Compound	Space group	Case	Method	Remark	Result	measured
Zr₅FePt₂	Pbam	(100)-oriented surface, 10.7 Å film	DFT-HSE06	doubtful: it includes the strain energy of another functional's geometry	specific surface energy 1.55 J m⁻²	-
Bi₂Ge₃O₉	P6₃/m	Ir(Ge) center, 1 in 6	DD-PBE0	-	calculated largest gap near E_F 3.415 eV; calculated HOMO-LUMO gap 3.415 eV; total magnetic moment per cell 1 Bohr magnetons; max. atomic spin moment m_s 0.468 Bohr magnetons	-
MgTiCuIn	P4mm	(110)-oriented surface, 4.3 Å film	BEEF-vdW	-	average DOS within approximately ±0.2 eV of the Fermi level 0.973 states/eV per atom	-
corundum-type In2O3	R-3c	V substituting for In, 1 in 16	r²SCAN+D3(BJ)-ATM	-	calculated largest gap near E_F 2.059 eV; calculated HOMO-LUMO gap 0.000 eV	undoped In2O3 (corundum type, R-3c): band gap 3.0 eV (approximate)
NbRhSi	Pnma	Au(Rh) center, 1 in 8	DFT-r2SCAN	-	average DOS within approximately ±0.4 eV of the Fermi level 0.405 states/eV per atom	-
SrIr₅Zn₇	C2	neutral Ir(Zn) center (next to 4 Ir and 6 Zn), 26-atom cell, from the pure elements	PET-OMAD-S (machine-learned potential)	-	formation enthalpy 1.33 eV	-
Cs4In2S5	P-1	Rb substituting for Cs (3-fold site), 1 in 16	DFT-HSE06	-	substitutional energy 0.08 eV	-
Zr₆MoAg	C2/m	W(Mo) center, 1 in 4	DFT-r2SCAN	-	substitutional energy 0.45 eV	-